* aluminum phosphate (AlPO$_4$) [P2$_1$], (001) plane strained biaxially by +2.4%, remaining dimensions unchanged: DFT-PBEsol lowest zone-center optical phonon frequency (negative if imaginary) -30.67 1/cm
* Ag1 H1 Rb2 Te1 [P4/mmm]: DFT-PBEsol V/N 28.8 A^3/atom
* Cr3MnAl2 [P4mm], on the lattice of Cr3MnGa2: DFT-r2SCAN density of states within about 0.2 eV of the Fermi energy 0.653 states/eV per atom
* Sc4Zn3Al [R-3m]: DFT-r2SCAN V/N 18.7 A^3/atom
* Al1 Sc6 Sn1 [P4/mmm]: optB88-vdW V/N 21.8 A^3/atom
* ordered Sc$_{0.5}$Al$_{0.5}$N [P3m1], ε$_{biax}$ = -0.8% in the (0001) plane: DFT-r2SCAN total energy per atom referenced to zero strain 1.437 meV atom⁻¹, mean in-plane stress σ$_∥$ (positive = tensile) -2.188 GPa
* As1 La4 P1 Sb2 [P2/m], +1% [001] uniaxial strain, lateral dimensions fixed: HISS+SOC computed E$_g$ 0.00 eV
* Co2 Ge2 Zr1 [I4/mmm], (110) plane strained biaxially by +1.6%, remaining dimensions unchanged: DFT-r2SCAN lowest zone-center optical phonon frequency (negative if imaginary) 126.3 1/cm
* Zr2Al [Amm2]: DFT-HSE06 computed E$_g$ 0.00 eV; vs experiment: Zr2Al (phase not stated): band gap 0 eV (metallic, no gap)
* B2 Fe1 In1 O6 [R-3]: MACE-MPA-0 (machine-learned potential) (remark: not the ground state) V/N 10.0 A^3/atom
* C1 Sn7 [Pmm2]: DFT-r2SCAN lattice parameter a 4.343 Å, cell length b 8.801 Å, c-axis lattice parameter 6.194 Å, mass density 5.912 g/cm³, average nearest-neighbour interatomic distance 2.530 Å, shortest C–neighbor distance in the first coordination shell 2.232 Å
* strontium pyrophosphate (Sr$_2$P$_2$O$_7$) [C2/m], strained +3.38% in shear between [001] and [010]: DFT-r2SCAN lowest zone-center optical phonon frequency (negative if imaginary) 47.78 1/cm, ε$_∞$ (isotropic average) 2.569, orientationally averaged refractive index in the long-wavelength limit 1.603
* MgScNO [P4/mmm], +1.2% uniaxial strain along [001]: DFT-PBEsol computed E$_g$ 0.78 eV
* Br1 F2 Rb1 [R-3m], ε$_{biax}$ = -1.5% in the (0001) plane: DFT-r2SCAN V/N 26.8 A^3/atom
* Al3 B1 N2 P2 [P-4m2], at 12 GPa: PBE0-1/3 computed lowest direct band-gap energy E$_{dir}$ 2.360 eV
* Ag1 Sc1 Zn2 [F-43m]: DFT-PBEsol (remark: without LO-TO splitting) highest-frequency Γ mode without LO–TO splitting 241 1/cm
* Ga3AlAsSbP2 [Pmm2]: DFT-PBEsol V/N 22.7 A^3/atom
* tetragonal platinum(II) sulfide, ε$_{biax}$ = -4.5% in the (100) plane: DFT-r2SCAN total energy per atom referenced to zero strain 83.31 meV atom⁻¹, mean in-plane stress σ$_∥$ (positive = tensile) -16.75 GPa
* Ac1 K1 Pb2 Se4 [I4/mmm]: DFT-PBEsol ΔE$_f$ -1.13 eV/atom
* Pb2 S2 Se3 Zn3 [R3m]: DFT-r2SCAN hole effective mass (harmonic mean over directions) 0.573 m_0
* PbGeSeTe [R3m]: DFT-PBEsol θ$_D$ from elastic constants 210.3 K
* Au4 La2 Nb3 Ta1 [C222]: HSEsol+SOC computed E$_g$ 0.00 eV
* BiSbAlS4Br [Cm], -1.6% biaxial strain in the (001) plane: HSE06+D3(BJ) V/N 21.8 A^3/atom
* magnesium cyanamide (MgCN$_2$) [R-3m]: DFT (LDA) V/N 7.1 A^3/atom
* Ag2 Ca1 S4 Si1 [I222]: DFT-PBEsol ΔE$_f$ -0.84 eV/atom
* Al1 As1 Ga3 P1 Sb2 [Pm]: DFT-PBEsol longitudinal wave velocity of the polycrystalline aggregate 4.795 km/s, polycrystalline shear wave velocity 2.760 km/s, θ$_D$ from elastic constants 313.1 K
* barium hexafluorotitanate (BaTiF$_6$) [R-3m], uniaxial strain ∥ [11-20]: +1.2%: B3PW91 computed lowest direct band-gap energy E$_{dir}$ 6.972 eV
* ZrSnTe4 [P2/m]: rVV10 (remark: doubtful) density of states within about 0.2 eV of the Fermi energy 0.562 states/eV per atom
* CoRu3Ni4 [P4/mmm]: MACE-MPA-0 (machine-learned potential) ΔE$_f$ 0.16 eV/atom
* Mg4ZnS2Se3 [Imm2]: DFT-r2SCAN effective mass of electrons 0.22 m_0
* ScGa2AlN4 [Amm2], +0.75% uniaxial strain along [100]: DFT (LDA) computed E$_g$ 2.41 eV
* Cl4 Cu1 Ga1 [I-4]: DD-r²SCANH computed lowest direct band-gap energy E$_{dir}$ 5.604 eV